First-principles data

Compound	Theory	Shortest C–Ir bond length between adsorbate and surface [Å]	Shortest H–Ir bond length between adsorbate and surface [Å]	Largest C-H bond length inside the adsorbate [Å]	max. C-C bond length (adsorbate) [Å]
cyclo[CH2CH2CH2CH2CH] adsorbed on Ir(211)	rev-vdW-DF2	2.17	1.80	1.24	1.53